First-principles data

## AuP8Pd3 [R-3, rhombohedral]
HSE results
bulk modulus B_0: 151 GPa

## RuNi2Cu [P4/mmm]
DFT-LDA results
lowest ω_opt(Γ) (< 0 if imaginary): 143.0 cm^-1

## L10 CoNi, (110) slab, t_film = 8.6 Å
TM results
electron work function: 4.78 eV

## HfZrSn2S8 [C2/m]
optB88-vdW results
calculated band gap: 0.26 eV

## AlTaNbW5 [Pm]
MACE-MPA-0 (machine-learned potential) results
transverse wave speed c_T in a polycrystalline solid: 2.452 km s⁻¹
elastic Debye temperature θ_D: 323.7 K

## CaGeO3 perovskite [Pnma], Te substituting for Ca, 1 in 8
r²SCAN results
unit-cell edge length a: 5.323 angstrom
b-axis length: 7.483 angstrom
unit-cell edge length c: 5.305 angstrom
average distance from the impurity site to the 8 nearest atoms: 2.618 angstrom
per-atom volume change ΔV/V_0: 2.000 %

## HfSbTi [P4/nmm, tetragonal], neutral point defect Hf_Sb, 24-atom cell, chemical potentials of the pure elements
GGA-PBEsol results
defect formation energy: 3.59 eV

## MoTaW4 [P2_1/m, monoclinic], neutral point defect W_Ta, 24-atom cell, chemical potentials of the pure elements
r2SCAN+SOC results
remark: doubtful: it includes the strain energy of another functional's geometry
defect formation energy: 0.46 eV

## Hf2IrO8Ti [Cmm2, orthorhombic], (010) slab, t_film = 10.1 Å
HISS results
remark: doubtful: it includes the strain energy of another functional's geometry
γ_surf: 1.24 J m-2

## N3NbTa2 [P-6, hexagonal], point defect Hf_Ta (3-fold site), 1/12 substitution
r²SCAN results
density of states within about 0.4 eV of the Fermi energy: 0.090 states/eV per atom

## Al3CuPt2 [P-4m2, tetragonal], point defect Pb_Al (next to 4 Pt), 1/12 substitution
r²SCAN results
unit-cell edge length a: 4.209 angstrom
unit-cell edge length c: 11.68 angstrom
average distance from the impurity site to the 4 nearest atoms: 2.706 angstrom
per-atom volume change ΔV/V_0: 2.862 %

## Nb2TiV [F-43m, cubic], (110) slab, t_film = 4.5 Å
r²SCAN results
γ_surf: 1.97 J m-2

## Co3Ga3Ge [R-3m, rhombohedral], neutral point defect Co_Ga, calculated in a cell of 28 atoms
r2SCAN+rVV10 results
density of states within about 0.4 eV of the Fermi energy: 0.438 states/eV per atom
degree of spin polarisation around E_F: 1.66 %
cell spin magnetic moment: 9.005 μB
maximum local spin moment: 2.006 μB

## Ba2Mg6Ge3 [P-62m]
HSE results
remark: doubtful: it includes the strain energy of another functional's geometry
formation energy per atom: -0.38 eV/atom

## Ti2CuAl3 [R-3m], neutral Ti-on-Cu antisite, 48-atom cell, from the pure elements
BEEF-vdW results
remark: doubtful: it includes the strain energy of another functional's geometry
defect formation energy: 1.18 eV

## AuGaTe2 [P1], Bi substituting for Te (site 1 of 4), 1 in 12
r2SCAN+SOC results
remark: doubtful: it includes the strain energy of another functional's geometry
ΔE_sub: 0.81 eV